At the HSE06 level, In4BiTe3 (I4/mmm) (remark: doubtful: it includes the strain energy of another functional's geometry) shows a heat of formation of -0.27 eV atom⁻¹.
According to HSE06, CaLaAgS$_2$Se (Cmcm) has a heat of formation of -1.71 eV atom⁻¹.
According to r2SCAN, Pt$_3$Rh$_3$Al$_2$ (Pmmm) has a heat of formation of -0.62 eV atom⁻¹.
At the HSE06 level, Sr3CoC3P2N (Pm) shows a heat of formation of -0.28 eV atom⁻¹.
At the r2SCAN+SOC level, NbGeW$_2$Si$_2$ (Amm2) (remark: doubtful: it includes the strain energy of another functional's geometry) shows a heat of formation of 0.17 eV atom⁻¹.
According to HSE06, Ga$_2$AlAs$_2$Sb (P3m1) has a heat of formation of -0.39 eV atom⁻¹.
According to BEEF-vdW, HgCd2SSe2 (Imm2) has a heat of formation of -0.44 eV atom⁻¹.
At the PET-OMAD-S (machine-learned potential) level, a 2D sheet of GeBiGaTe$_4$ shows a heat of formation of -0.14 eV atom⁻¹.
According to r2SCAN, Lu3Ru2Zn4 (C2/m) has a heat of formation of -0.36 eV atom⁻¹.
According to r2SCAN, Ir$_4$AgGa$_3$ (P4/mmm) has a heat of formation of -0.21 eV atom⁻¹.
According to r2SCAN, CdScAlS$_2$Te$_2$ (C2) has a heat of formation of -1.06 eV atom⁻¹.
At the r2SCAN level, CaAsP$_2$ (P$\bar{1}$) shows a heat of formation of -0.68 eV atom⁻¹.
According to RPA@r2SCAN, RuRhAl$_4$ (Cmmm) has a heat of formation of -0.70 eV atom⁻¹.
At the SG4 level, Ta$_3$V$_2$CN$_4$ (P3m1) shows a heat of formation of -1.04 eV atom⁻¹.
According to MS-PBEl, TaOsP (Pnma) (remark: doubtful: it includes the strain energy of another functional's geometry) has a heat of formation of -0.53 eV atom⁻¹.
According to rMS-RPBEl, HfAu$_4$ (I4/mmm) (remark: doubtful: it includes the strain energy of another functional's geometry) has a heat of formation of -0.41 eV atom⁻¹.
According to PBEsol, In$_6$P$_4$AsSb (P3m1) has a heat of formation of -0.14 eV atom⁻¹.
According to PET-OMAD-S (machine-learned potential), Ta3NbW2C3 (P3m1) (P3m1 order with 12% unlike pairs) has a heat of formation of -0.44 eV atom⁻¹.
At the MS1 level, In$_3$Se$_2$ (R$\bar{3}$m) shows a heat of formation of -0.34 eV atom⁻¹.
At the r2SCAN level, TaAu$_2$ (Cmmm) shows a heat of formation of 0.12 eV atom⁻¹.
At the r2SCAN level, HfAlNbN3 (P3m1) shows a heat of formation of -1.39 eV atom⁻¹.
At the r2SCAN level, Ta$_2$NbW$_2$V$_4$ (C2/m) shows a heat of formation of 0.00 eV atom⁻¹.
At the RPA@r2SCAN level, YGaCO (P63mc) shows a heat of formation of -1.57 eV atom⁻¹.
At the PBEsol level, chalcopyrite CdSiAs$_2$ shows a heat of formation of -0.09 eV atom⁻¹. When it is measured, the formation enthalpy is -74.5 kJ/mol.
At the RPA@r2SCAN level, FeB$_2$ (Pmmn) shows a heat of formation of -0.16 eV atom⁻¹.
According to PBEsol, CeIr$_2$P$_2$ (I4/mmm) has a heat of formation of -0.93 eV atom⁻¹.
According to optB88-vdW, La$_4$ZnAg$_2$In (R$\bar{3}$m) (remark: doubtful: it includes the strain energy of another functional's geometry) has a heat of formation of -0.32 eV atom⁻¹.
According to GAM, CuAlSe$_2$ (R3m) (remark: doubtful: it includes the strain energy of another functional's geometry) has a heat of formation of -0.11 eV atom⁻¹.
According to HSE06, GaGeBi2 (Fm-3m) has a heat of formation of 0.30 eV atom⁻¹.
According to r2SCAN, Sc2MnPt9 (I4/mmm) (remark: not the ground state) has a heat of formation of -0.91 eV atom⁻¹.
At the PBEsol level, ordered Sn$_{0.25}$Ge$_{0.75}$Te (Pmmm) shows a heat of formation of -0.13 eV atom⁻¹.
At the PBEsol level, Ti$_5$Ni$_3$ (P4/mmm) shows a heat of formation of -0.31 eV atom⁻¹.